First-principles data

At the r2SCAN with the gap of HSE06, with independent particles level, rhombohedral Ti4Hg3SrO12 (R-3) shows an extinction coefficient k of the film at 532 nm of 0.00 and a film n at 532 nm of 2.57.